Simulation summary

According to revPBE, α-ThSi2-type CaSi2 (on the lattice of EuSi2) has a calculated bandgap energy of 0.00 eV. Experiment gives unstrained CaSi2 (α-ThSi2 type, I41/amd) a band gap of 0 eV (a metal, no gap).

At the SevenNet-l3i5 (machine-learned potential) level, Pb3ZrO5 (I4/mcm) (at 3 GPa) shows an atomic volume of 16.3 Å^3/atom.